Calculated properties

HSE03 run on In2AlGa3As6 (C2) (remark: doubtful: it includes the strain energy of another functional's geometry) finished: enthalpy of mixing ΔH_mix from the I-4m2 end members InGa2As3 and InAl2As3 = 1.169 meV/atom